DFT results

PBEsol gives orthorhombic CH2N2 (space group Fdd2) a net spin moment of 0.0 Bohr magnetons per atom.

r²SCAN predicts that tetragonal NaIrPbH6 (space group P4/nmm) has a net spin moment of 0.0 Bohr magnetons per atom.

PBEsol predicts that CsCl-type LiAl has a net spin moment of 0.0 Bohr magnetons per atom.

r2SCAN+rVV10 predicts that orthorhombic Th2O2NCl (space group Pmmn) has a net spin moment of 0.0 Bohr magnetons per atom.

HSE06 predicts that tetragonal ThCdAsN (space group P4/nmm) has a net spin moment of 0.0 Bohr magnetons per atom.

r2SCAN+rVV10 predicts that trigonal TlCoTe2 (space group P-3m1) has a net spin moment of 0.0 Bohr magnetons per atom.

r2SCAN+rVV10 predicts that monoclinic Na4O(O2) (space group C2/m) has a net spin moment of 0.0 Bohr magnetons per atom.

r²SCAN gives trigonal BeB2N2 (space group P3m1) a net spin moment of 0.0 Bohr magnetons per atom.

r2SCAN+rVV10 predicts that ScOCl (space group Pmmn) has a net spin moment of 0.0 Bohr magnetons per atom.

r2SCAN+rVV10 gives monoclinic SrZnAs2 (space group P2_1/m) a net spin moment of 0.0 Bohr magnetons per atom.

r2SCAN+rVV10 gives tetragonal Ag2Cd5In4Se12 (space group I-4) a net spin moment of 0.0 Bohr magnetons per atom.

r²SCAN gives cubic BeTe (space group F-43m) a net spin moment of 0.0 Bohr magnetons per atom.

PBE gives hexagonal NaCaBi (space group P6_3/mmc) a net spin moment of 0.0 Bohr magnetons per atom.

r2SCAN+rVV10 predicts that orthorhombic Na2CeSe3 (space group Cmmm) has a net spin moment of 0.0 Bohr magnetons per atom.

r²SCAN gives Hf2RuPdSn2 (space group P-4m2) a net spin moment of 0.0 Bohr magnetons per atom.

r2SCAN+U gives orthorhombic Li2VO3 (space group Imm2) a net spin moment of 0.0 Bohr magnetons per atom.